First-principles data

[r2SCAN meta-GGA] Ti2Cu2In (P4/mbm): largest site-resolved magnetic moment = 0.47 μB, magnetization = 0.00 T, absolute value of the spin polarization at E_F = 0.0 %, min(E_non-FM) − E_FM = -7 meV per magnetic atom
[r2SCAN meta-GGA] La3Sb (P63/mmc) (remark: the magnetic order is undecided): largest site-resolved magnetic moment = 0.09 μB, magnetization = 0.05 T, absolute value of the spin polarization at E_F = 3 %, min(E_non-FM) − E_FM = 1.2 meV per magnetic atom